According to r²SCAN+rVV10, the (103) surface plane of tetragonal LiInO2 has a specific surface energy of 1.26 J/m^2.
At the r2SCAN meta-GGA level, the (100) surface of Mg16OTe8S7 (I-4) shows a specific surface energy of 0.62 J/m^2.
At the r²SCAN+rVV10 level, the (110) surface plane of Y2CuSb4 (P-4m2) shows a specific surface energy of 1.01 J/m^2.
At the r2SCAN meta-GGA level, the (01-18) surface plane of La4N3S (R-3m) shows a specific surface energy of 0.66 J/m^2.
At the r²SCAN+rVV10 level, the (101) surface plane of La3Si2O (Cmmm) shows a specific surface energy of 0.82 J/m^2.
At the r2SCAN meta-GGA level, the (001) surface plane of Cu2ZnSiTe2S2 (Fmm2) shows a specific surface energy of 0.45 J/m^2.
According to DFT (PBEsol), the (11-23) surface of LiNbO3-type ZnSnO3 (R3c) (remark: may be polar) has a specific surface energy of 1.55 J/m^2.
At the r²SCAN+rVV10 level, the (11-1) surface of LaCuSe2 (P21/c) shows a specific surface energy of 0.58 J/m^2.